compound & symmetry & theory & remark & ω_max(Γ) [cm⁻¹] \\
\hline
WRuCoAl & Pmmm, orthorhombic & PET-OMat-S (machine-learned potential) & without LO-TO splitting & 354 \\
V2W3O12 & Pbcn, orthorhombic & DFT (PBEsol) & without LO-TO splitting & 963 \\